{"compound": "(101) surface of α-cristobalite SiO2 with 4.9 Q³ silanols/nm²", "system": "band of the Si-O stretch of OH bonded to Si (mixed with the motion of the slab's own bonds; the lower in wavenumber of 2 such; one mode per cell) at the reacting site before the step O-HfCl3* + MeNH2 → O-HfCl2(NHMe)* + HCl (earlier: HfCl4 binds at O-H and loses Cl as HCl), cell area 1.6 nm²", "method": "DFT-PBEsol", "mean bond distance of the stretching bonds [Å]": 1.643}